DFT results

We ran r2SCAN on r2SCAN+rVV10 geometries on a surface Mo atom (bonded to 10 Mo, and to N of the adsorbate; 0.1 Å above the adsorbate-free surface's top heavy atom; one of 3 alike) beside the adsorbed product of the step NMe2* → NMe* + CH3* (earlier: NMe2 is adsorbed alone) on bare Mo(110) surface (coverage 0.89 per nm²) (remark: the product may have lower forms) and found that its atoms-in-molecules (AIM) charge on Mo in the ground state is 0.28 e, its net Bader charge of the core-ionized molybdenum atom, core-hole charge included is -0.17 e and its full span of initial-state Mo 3d5/2 XPS shifts within the set of like atoms (highest − lowest) is 0.15 eV.